With DFT-HSE06, we obtain for a Be dopant on a B site paired with a Be dopant on a B site in hexagonal BN (at the measured lattice, charge -1, spin 1/2, about C2 symmetry, nucleus: N with 3 B at 1.43 to 1.47 Å, 2.44 Å from the atom with the most spin, mean of 2 alike) a principal ¹⁴N hyperfine value (smallest in size) of 1.05 MHz, a principal ¹⁴N hyperfine value (middle in size) of 1.53 MHz, a principal ¹⁴N hyperfine value (largest in size) of 7.16 MHz and a core-polarization part of the isotropic ¹⁴N hyperfine coupling of -1.91 MHz.
Calculations on a Ca dopant on a Ga site paired with a Sc dopant on a Ga site in wurtzite GaN (charge +1, spin 1, about Cs symmetry, nucleus: N with 4 Ga at 1.93 to 1.96 Å, 2.89 Å from the atom with the most spin, mean of 2 alike) with DFT-HSE06 yield a principal ¹⁴N hyperfine value (smallest in size) of 0.09 MHz, a principal ¹⁴N hyperfine value (middle in size) of 0.10 MHz, a principal ¹⁴N hyperfine value (largest in size) of 5.78 MHz and a core-polarization part of the isotropic ¹⁴N hyperfine coupling of -1.88 MHz.
With DFT-HSE06, we obtain for Ca on Al's site in wurtzite AlN in P63mc (charge +1, spin 1, about Cs symmetry, nucleus: N with 4 Al at 1.85 to 1.90 Å, 2.82 Å from the atom with the most spin, mean of 2 alike) a principal ¹⁴N hyperfine value (smallest in size) of 0.00 MHz, a principal ¹⁴N hyperfine value (middle in size) of -0.04 MHz, a principal ¹⁴N hyperfine value (largest in size) of 4.88 MHz and a core-polarization part of the isotropic ¹⁴N hyperfine coupling of -1.56 MHz.